First-principles data

formula & symmetry & system & theory & remark & hole mass (harmonic mean over directions) [m_e] \\
\hline
SnCl$_{2}$ & C2/m, monoclinic & sheet, 1 monolayer & r2SCAN & - & 2.184 \\
Sc2S3 & P-3m1 & sheet, 1 layer & GLLB-SC & doubtful & 0.422 \\